Simulation summary

ZnO (zinc(II) oxide), nitrogen-on-oxygen substitution complexed with an indium-on-zinc substitution, charge +1, spin 1/2, about C1 symmetry, nucleus: Zn with 3 O at 1.96 to 1.99 Å and 1 N at 1.98 Å, 1.98 Å from the atom with the most spin by HSE06 hybrid DFT (remark: the isotropic part lacks core polarization) -> a_iso(⁶⁷Zn) -16.6 MHz, Zn-67 anisotropic HFCC A_dip (A∥ = A_iso + 2A_dip) -2.69 MHz